Calculated properties

At the r²SCAN level, a tin atom occupying an aluminum lattice site (Sn_Al) (next to 4 As) in Al3As2Sb (Pmn2_1) (substituted fraction x = 1/12) shows a lattice constant a of 4.191 Å, a lattice constant b of 12.51 Å, a lattice constant c of 5.848 Å, a mean distance from the doped site to its 4 nearest neighbours of 2.706 Å and a change in volume per atom of 2.523 %. According to r²SCAN, a sodium atom occupying a calcium lattice site (Na_Ca) (site 1 of 2) in two-layer pseudowollastonite (CaSiO3) (C2/c) (substituted fraction x = 1/6) has a lattice constant a of 11.86 Å, a lattice constant b of 6.867 Å, a lattice constant c of 10.51 Å, a mean distance from the doped site to its 8 nearest neighbours of 2.621 Å and a change in volume per atom of 0.777 %. At the r²SCAN level, SrPdNiSb2 (P4/nmm) shows a lattice constant a of 4.554 Å and a lattice constant c of 10.72 Å. According to PBEsol, a gallium atom occupying a platinum lattice site (Ga_Pt) in FePtPdNi5 (Amm2) (substituted fraction x = 1/4) has a lattice constant a of 3.572 Å, a lattice constant b of 7.178 Å, a lattice constant c of 7.275 Å, a mean distance from the doped site to its 12 nearest neighbours of 2.544 Å and a change in volume per atom of -0.793 %.